Simulation summary

Ba2ZrTiO6 (space group Fm-3m) | GGA-PBEsol (remark: doubtful: the cell and its end members may not have kept one structure) | energy of mixing from BaZrO3 and BaTiO3 in the Pm-3m structure: -3.647 meV/atom